Simulation summary

When one W atom on a free-standing h-BN monolayer with a four-atom vacancy (one B atom plus its three nearest neighbors removed) is calculated with r2SCAN+rVV10 (remark: not checked against measurements; the atom falls into the opening, which then holds it; leaving the opening costs more), the permeation barrier across the sheet, referenced to the landing site is 0.00 eV. We ran r2SCAN+rVV10 on an isolated V atom on free-standing Stone-Wales-defected graphene (remark: not checked against measurements; assumes that the spin changes freely) and found that its permeation barrier across the sheet, referenced to the landing site is 2.86 eV. We ran rev-vdW-DF2 on r2SCAN+rVV10 geometries on single Sc adatom on a free-standing h-BN monolayer containing a single N vacancy (remark: not checked against measurements; a trap on the path costs more to leave) and found that its E_a for penetration of the sheet from above, from the landing site is 2.80 eV and its bottom-to-top penetration barrier (E_b) from the as-landed adsorbed state is 2.81 eV. We ran RPBE on r2SCAN+rVV10 geometries on single Ni adatom on a free-standing h-BN monolayer containing a single N vacancy (remark: not checked against measurements; leaving the opening costs more) and found that its E_a for penetration of the sheet from above, from the landing site is 2.79 eV and its bottom-to-top penetration barrier (E_b) from the as-landed adsorbed state is 2.79 eV. We ran RPBE on r2SCAN+rVV10 geometries on one Pt atom on free-standing graphene with a single C vacancy under 4% biaxial tensile strain (remark: not checked against measurements; leaving the opening costs more) and found that its permeation barrier across the sheet, referenced to the landing site is 1.75 eV. We ran r2SCAN+rVV10 on one Pd atom on a free-standing octahedral (1T) ZrS2 monolayer missing one S atom from the upper face and a nearest S atom from the lower face (remark: not checked against measurements; the empty opening is metastable) and found that its permeation barrier across the sheet, referenced to the landing site is 1.11 eV. We ran r2SCAN+rVV10 on single Ru atom on freestanding 1H-phase WS2 monolayer with both S atoms removed from each of two neighbouring columns (remark: not checked against measurements; assumes that the spin changes freely; leaving the opening costs more) and found that its permeation barrier across the sheet, referenced to the landing site is 1.93 eV. We ran rev-vdW-DF2 on r2SCAN+rVV10 geometries on lone silver atom on a free-standing one-layer h-BN membrane with a 21.8° pentagon/heptagon tilt grain boundary of the N-N bonded type (remark: not checked against measurements) and found that its E_a for penetration of the sheet from above, from the landing site is 4.85 eV and its bottom-to-top penetration barrier (E_b) from the as-landed adsorbed state is 4.82 eV. We ran RPBE on r2SCAN+rVV10 geometries on a single Pd atom adsorbed on a free-standing 1H-MoS2 monolayer containing one substitutional Nb at one Mo site (remark: not checked against measurements) and found that its permeation barrier across the sheet, referenced to the landing site is 5.48 eV. When a lone Ir atom on free-standing trigonal-prismatic (1H) monolayer MoS2 with two O replacing the stacked S pair of one column is calculated with rev-vdW-DF2 on r2SCAN+rVV10 geometries (remark: not checked against measurements), the permeation barrier across the sheet, referenced to the landing site is 3.00 eV. When one Mo atom on free-standing monolayer 1T-PtS2 with two S vacancies, one in each face and as close as they can be is calculated with r2SCAN+rVV10 (remark: not checked against measurements; the empty opening is metastable; a trap on the path costs more to leave; assumes that the spin changes freely; leaving the opening costs more), the permeation barrier across the sheet, referenced to the landing site is 1.09 eV. When one Sb atom on free-standing graphene with a 21.8° tilt boundary of pentagons and heptagons is calculated with r2SCAN+rVV10 (remark: not checked against measurements; assumes that the spin changes freely), the permeation barrier across the sheet, referenced to the landing site is 8.06 eV. We ran rev-vdW-DF2 on r2SCAN+rVV10 geometries on one Mo atom on free-standing pristine monolayer h-BN, at 6% biaxial tension (remark: not checked against measurements; assumes that the spin changes freely) and found that its permeation barrier across the sheet, referenced to the landing site is 2.66 eV. We ran RPBE on r2SCAN+rVV10 geometries on Bi adatom on a free-standing 1T-PtSe2 monolayer containing a single top-layer Se vacancy (remark: not checked against measurements; may not be converged) and found that its E_a for penetration of the sheet from above, from the landing site is 2.62 eV and its bottom-to-top penetration barrier (E_b) from the as-landed adsorbed state is 1.03 eV. When single Au adatom on a free-standing h-BN monolayer containing a single N vacancy is calculated with r2SCAN+rVV10 (remark: not checked against measurements), the E_a for penetration of the sheet from above, from the landing site is 3.46 eV and the bottom-to-top penetration barrier (E_b) from the as-landed adsorbed state is 3.46 eV. We ran rev-vdW-DF2 on r2SCAN+rVV10 geometries on Ta adatom on free-standing O-doped 1H-WS2 monolayer (one upper-face S replaced by O) (remark: not checked against measurements; a trap on the path costs more to leave; from below, a trap on the path costs more to leave) and found that its E_a for penetration of the sheet from above, from the landing site is 3.09 eV and its bottom-to-top penetration barrier (E_b) from the as-landed adsorbed state is 1.65 eV. When Mo adatom on free-standing O-doped 1H-WS2 monolayer (one upper-face S replaced by O) is calculated with RPBE on r2SCAN+rVV10 geometries (remark: not checked against measurements; from below, a trap on the path costs more to leave; assumes that the spin changes freely), the E_a for penetration of the sheet from above, from the landing site is 3.39 eV and the bottom-to-top penetration barrier (E_b) from the as-landed adsorbed state is 3.32 eV. We ran r2SCAN+rVV10 on 1H-MoS2 monolayer, free-standing, with two side-by-side S vacancies in the upper S plane and one Zn atom (remark: not checked against measurements; assumes that the spin changes freely) and found that its E_a for penetration of the sheet from above, from the landing site is 3.48 eV and its bottom-to-top penetration barrier (E_b) from the as-landed adsorbed state is 2.63 eV. When 1H-MoSe2 monolayer, free-standing, with one top-side Se point vacancy and one Ca atom is calculated with RPBE on r2SCAN+rVV10 geometries (remark: not checked against measurements; assumes that the spin changes freely), the E_a for penetration of the sheet from above, from the landing site is 5.58 eV and the bottom-to-top penetration barrier (E_b) from the as-landed adsorbed state is 4.00 eV. We ran r2SCAN+rVV10 on Fe adatom on free-standing O-doped 1H-MoSe2 monolayer (one upper-face Se replaced by O) (remark: not checked against measurements; assumes that the spin changes freely) and found that its E_a for penetration of the sheet from above, from the landing site is 1.28 eV and its bottom-to-top penetration barrier (E_b) from the as-landed adsorbed state is 1.05 eV. When single Zn adatom on a free-standing h-BN monolayer containing a single B vacancy is calculated with RPBE on r2SCAN+rVV10 geometries (remark: not checked against measurements; leaving the opening costs more), the permeation barrier across the sheet, referenced to the landing site is 0.82 eV. When single Mn atom on free-standing pristine h-BN monolayer is calculated with r2SCAN+rVV10 (remark: not checked against measurements; assumes that the spin changes freely), the permeation barrier across the sheet, referenced to the landing site is 6.21 eV. We ran r2SCAN+rVV10 on Zr on free-standing graphene with an N_4 divacancy (N substituting rim carbons) (remark: not checked against measurements; leaving the opening costs more) and found that its permeation barrier across the sheet, referenced to the landing site is 1.46 eV. When lone antimony atom on a free-standing one-layer h-BN membrane with a 21.8° pentagon/heptagon tilt grain boundary of the N-N bonded type is calculated with RPBE on r2SCAN+rVV10 geometries (remark: not checked against measurements), the E_a for penetration of the sheet from above, from the landing site is 3.71 eV and the bottom-to-top penetration barrier (E_b) from the as-landed adsorbed state is 3.69 eV. We ran rev-vdW-DF2 on r2SCAN+rVV10 geometries on a single Na atom on unsupported pristine single-layer graphene at 6% equibiaxial tensile strain (remark: not checked against measurements) and found that its permeation barrier across the sheet, referenced to the landing site is 10.82 eV. We ran r2SCAN+rVV10 on isolated W atom on substrate-free 1H-WSe2 single layer with a through-thickness Se divacancy, one Se atom missing from each face at the same lateral site (remark: not checked against measurements; assumes that the spin changes freely; leaving the opening costs more) and found that its permeation barrier across the sheet, referenced to the landing site is 1.85 eV. When one Mo atom on free-standing pristine graphene, at 2% biaxial tension is calculated with rev-vdW-DF2 on r2SCAN+rVV10 geometries (remark: not checked against measurements; assumes that the spin changes freely), the permeation barrier across the sheet, referenced to the landing site is 5.57 eV. When isolated Re atom on substrate-free 1H-TaS2 single layer with a through-thickness S divacancy, one S atom missing from each face at the same lateral site is calculated with rev-vdW-DF2 (remark: not checked against measurements), the permeation barrier across the sheet, referenced to the landing site is 2.36 eV. We ran r2SCAN+rVV10 on one Ti atom on a free-standing octahedral (1T) TiS2 monolayer missing one S atom from the upper face and a nearest S atom from the lower face (remark: not checked against measurements; the empty opening is metastable; a trap on the path costs more to leave) and found that its permeation barrier across the sheet, referenced to the landing site is 0.71 eV. When one Cr atom on free-standing monolayer h-BN with a single B vacancy is calculated with rev-vdW-DF2 on r2SCAN+rVV10 geometries (remark: not checked against measurements; leaving the opening costs more), the permeation barrier across the sheet, referenced to the landing site is 1.43 eV. We ran r2SCAN+rVV10 on isolated Mn atom on a suspended pristine 1T-HfS2 monolayer (remark: not checked against measurements) and found that its permeation barrier across the sheet, referenced to the landing site is 3.03 eV. We ran r2SCAN+rVV10 on rev-vdW-DF2 geometries on isolated Cr atom on substrate-free 1H-NbS2 single layer with a through-thickness S divacancy, one S atom missing from each face at the same lateral site (remark: not checked against measurements; noisy, as this method makes the sheet falsely magnetic) and found that its permeation barrier across the sheet, referenced to the landing site is 2.36 eV.